Calculated properties

We ran r2SCAN meta-GGA on CaPtAu2Ga4 (R-3m) and found that its interband ε2 (3 eV) is 9.0 and its interband ε2 (5 eV) is 7.3. When MgIr2Ga (Fm-3m) is calculated with r2SCAN meta-GGA, the interband ε2 (0.5 eV) is 25, the interband ε2 (0.75 eV) is 9.4, the interband ε2 (1 eV) is 4.2, the interband ε2 (1.25 eV) is 3.6, the interband ε2 (1.5 eV) is 4.6 and the interband ε2 (2 eV) is 12. We ran r2SCAN meta-GGA on Sr2Ga7Si (P-4m2) and found that its interband ε2 (3 eV) is 21 and its interband ε2 (5 eV) is 5.7. When SrPd4Si4 (P42/nmc) is calculated with r2SCAN meta-GGA, the interband ε2 (3 eV) is 12 and the interband ε2 (5 eV) is 6.1. When Mg5Pd3Ag (P63/mcm) is calculated with r2SCAN meta-GGA, the interband ε2 (3 eV) is 6.7 and the interband ε2 (5 eV) is 3.3. When Au2Zn4Ga (C2/m) is calculated with r2SCAN meta-GGA, the interband ε2 (0.5 eV) is 58, the interband ε2 (0.75 eV) is 65, the interband ε2 (1 eV) is 46, the interband ε2 (1.25 eV) is 40, the interband ε2 (1.5 eV) is 32 and the interband ε2 (2 eV) is 30. When Cu2GeO3 (Imm2) is calculated with r2SCAN meta-GGA, the interband ε2 (0.5 eV) is 2.0, the interband ε2 (0.75 eV) is 1.5, the interband ε2 (1 eV) is 1.3, the interband ε2 (1.25 eV) is 1.3, the interband ε2 (1.5 eV) is 1.4 and the interband ε2 (2 eV) is 1.6. We ran r2SCAN meta-GGA on Nb6C2N (P-3m1) and found that its interband ε2 (0.5 eV) is 81, its interband ε2 (0.75 eV) is 56, its interband ε2 (1 eV) is 41, its interband ε2 (1.25 eV) is 36, its interband ε2 (1.5 eV) is 30 and its interband ε2 (2 eV) is 24.